Computed values

## BaPbHfZrO6 in No. 47, +2% [010] uniaxial strain, lateral dimensions fixed
rSCAN results
remark: doubtful
hole effective mass (harmonic mean over directions): 1.546 m0

## InGaS2, two-dimensional crystal, +2% in-plane biaxial strain
DFT (LDA) results
remark: doubtful
hole effective mass (harmonic mean over directions): 3.455 m0

## BaCaHf2O6 in No. 123, in the BaCaTi2O6 lattice
AM05 results
remark: doubtful
hole effective mass (harmonic mean over directions): 1.167 m0

## SrCaO2 in No. 187, ε_[1-100] = +1%, uniaxial
WC results
hole effective mass (harmonic mean over directions): 0.799 m0

## cubic BaTiO3
vdW-DF-C09 results
remark: doubtful
hole effective mass (harmonic mean over directions): 1.105 m0

## AuBr, two-dimensional crystal
PW91 results
hole effective mass (harmonic mean over directions): 0.521 m0
average in-plane Young's modulus of the sheet: 7.94 N/m

## Sr2ZnMoO6 in No. 87
DFT-PBEsol results
remark: doubtful
hole effective mass (harmonic mean over directions): 0.791 m0

## InGa2AlO6 in R3
DFT-PBE results
remark: doubtful
hole effective mass (harmonic mean over directions): 1.516 m0

## La2YAl3O9 in No. 164, ε_[11-20] = +0.8%, uniaxial
AM05 results
hole effective mass (harmonic mean over directions): 0.851 m0

## alpha-Cr2O3, (11-20) biaxial strain, ε = +0.5%
DFT-PBEsol results
remark: doubtful
hole effective mass (harmonic mean over directions): 2.502 m0

## WMo3O12 in Pm, +1.5% uniaxial strain along [100]
rVV10 results
hole effective mass (harmonic mean over directions): 1.823 m0
E_strained − E_unstrained: 1.300 meV atom⁻¹
uniaxial stress σ (positive in tension): 2.045 GPa

## Sr3SnTi2O9 in No. 123
DFT-PBE results
remark: doubtful
hole effective mass (harmonic mean over directions): 1.205 m0